Crystal, System, Functional, Remark, Result
NF3 adsorbed on α-cristobalite SiO2(101) with 4.9 single silanols per nm², "coverage 0.61 per nm², intact", r2SCAN+rVV10, this method missed its lab check, adsorption energy (negative if bound) -0.25 eV
Sc(N(CH3)2)3 adsorbed on Al/Sc-terminated Al3Sc(111), -, RPBE//rev-vdW-DF2, the same calculation in rev-vdW-DF2 missed its lab check, "adsorption energy E_ads (negative = bound) -0.75 eV; E_form using solid Sc and CH4, NH3 and H2 gases as references 5.18 eV"
BCl3 on Ru(0001) bearing a (2×2) quarter layer of O at hcp sites, "undissociated, 0.99 molecules/nm²", vdW-DF2, "not checked against measurements; at best metastable, as a reacted form is lower in r2SCAN+rVV10", adsorption energy (negative if bound) -0.08 eV
Al(CH3)Cl2 adsorbed on Al-terminated Al3Ti(110), -, RPBE//rev-vdW-DF2, the same calculation in rev-vdW-DF2 missed its lab check, "adsorption energy E_ads (negative = bound) -0.94 eV; E_form using solid Al and CH4, HCl and H2 gases as references -2.36 eV"
atomic S adsorbed on bare TiN(100), coverage 0.86 per nm², r2SCAN+rVV10, this method missed its lab check; a bond of the surface opens, adsorption energy (negative if bound) -4.28 eV
SiF4 adsorbed on Mo(110) with an Si precoverage of 14.3 nm⁻², in-plane cell area 1.12 nm², RPBE//rev-vdW-DF2, the same calculation in rev-vdW-DF2 missed its lab check on clean surfaces, adsorption energy E_ads (negative = bound) 0.09 eV; change in adsorption energy relative to the clean surface (positive = weaker binding) -0.04 eV
"ZrCl4/anatase-TiO2(101), clean surface", "undissociated, 0.86 molecules/nm²", RPA+rSE@PBEsol//r2SCAN+rVV10, not checked against measurements, adsorption energy (negative if bound) -3.21 eV
"NO on fluorinated m-ZrO2(-111), surface F density 18.0 × 10¹⁴ cm⁻²", "undissociated, 0.75 molecules/nm²", RPBE-D3//r2SCAN+rVV10, "not checked against measurements; the surface is metastable, as it has a lower form", adsorption energy (negative if bound) -0.19 eV
"MeCHO adsorbed on hydroxylated α-Al2O3(0001), with 15.3 bridging OH per nm²", "coverage 0.73 per nm², intact", ωB97M-V//r2SCAN+rVV10, not checked against measurements, adsorption energy (negative if bound) -0.54 eV
atomic Cl adsorbed on Ni/Si-terminated NiSi(111) precovered with 1.9 (Cp) per nm², 1.54 nm² cell, RPBE//rev-vdW-DF2, the same calculation in rev-vdW-DF2 missed its lab check on clean surfaces, adsorption energy E_ads (negative = bound) -3.54 eV
CO2 adsorbed on bare Pt(111), "coverage 0.94 per nm², intact", vdW-DF2, the same calculation in r2SCAN+rVV10 missed its lab check, adsorption energy (negative if bound) -0.18 eV
"GaMe3 adsorbed on θ-TaN(0001), with a full layer of NH in the places of the next N", "coverage 1.12 per nm², intact", vdW-DF2, not checked against measurements; an idealized termination, adsorption energy (negative if bound) -0.52 eV
Si2Cl6 on the Si-terminated PtSi(011) surface (axes b < a < c), -, optB88-vdW//rev-vdW-DF2, the same calculation in rev-vdW-DF2 missed its lab check, "adsorption energy E_ads (negative = bound) -0.67 eV; formation energy relative to HCl(g), SiH4(g) and H2(g) -5.58 eV"
pyridine adsorbed on bare GaN(10-10), "undissociated, 1.01 molecules/nm²", ωB97M-V//r2SCAN+rVV10, not checked against measurements, adsorption energy (negative if bound) -1.71 eV
"AlMe2(OiPr) adsorbed on Si0.5Ge0.5(100)-(2×1), with one H on each dimer atom", "coverage 0.82 per nm², intact", rev-vdW-DF2//r2SCAN+rVV10, "not checked against measurements; one random arrangement of the alloy; counts from the monomer, though the vapour can be largely dimers; at best metastable, as a reacted form is lower in r2SCAN+rVV10", adsorption energy (negative if bound) -0.55 eV
Al(CH3)2Cl adsorbed on the mixed aluminum/nickel-terminated (110) face of NiAl already covered with 8.5 CO species per square nanometer, in-plane cell area 0.94 nm², RPBE//rev-vdW-DF2, the same calculation in rev-vdW-DF2 missed its lab check on clean surfaces, adsorption energy E_ads (negative = bound) 0.94 eV
H2 adsorbed on the MeCp-precovered Ir(111) surface (2.5 MeCp/nm²), in-plane cell area 1.61 nm², RPBE//rev-vdW-DF2, the same calculation in rev-vdW-DF2 missed its lab check on clean surfaces, adsorption energy E_ads (negative = bound) 0.03 eV
adsorbed BCl3 on Si(111):H with every surface Si site bearing one H, "undissociated, 0.87 molecules/nm²", ωB97M-V//r2SCAN+rVV10, not checked against measurements, adsorption energy (negative if bound) -0.31 eV
Si(OEt)4 adsorbed on bare bixbyite In2O3(111), "undissociated, 0.56 molecules/nm²", RPBE-D3//r2SCAN+rVV10, not checked against measurements, adsorption energy (negative if bound) -1.42 eV
WCl5 adsorbed on an amorphous Si3N4 surface carrying 4.3 NH2 and 4.3 NH groups per nm², "undissociated, 0.86 molecules/nm²", RPBE-D3//r2SCAN+rVV10, "not checked against measurements; one small patch, and a learned potential made the glass; the surface is metastable, as it has a lower form; a bond of the surface opens", adsorption energy (negative if bound) -2.26 eV
BCl3 on clean Cu2O(111), "undissociated, 0.81 molecules/nm²", RPBE-D3//r2SCAN+rVV10, "not checked against measurements; the surface is metastable, as it has a lower form", adsorption energy (negative if bound) -2.22 eV
EtSH adsorbed on bare amorphous InGaZnO4, "undissociated, 0.86 molecules/nm²", ωB97M-V//r2SCAN+rVV10, "not checked against measurements; one small patch, and a learned potential made the glass; at best metastable, as a reacted form is lower in r2SCAN+rVV10", adsorption energy (negative if bound) -1.09 eV
"atomic H adsorbed on bare tetragonal SrTiO3(001), TiO2-ended", adsorbate surface density 0.83 × 10¹⁸ m⁻², r2SCAN+rVV10, "not checked against measurements; a self-trapped state could be lower; the gap nearly closes, so it's sensitive to the cell and method; the real surface's reconstruction is left out", adsorption energy (negative if bound) -2.73 eV; E(adsorbate/surface) − E(surface) − ½E(H2) -0.40 eV
Si2Cl6 on 4H-SiC(0001) terminated by one H atom per surface Si atom, "undissociated, 1.02 molecules/nm²", RPBE-D3//r2SCAN+rVV10, not checked against measurements, adsorption energy (negative if bound) -0.39 eV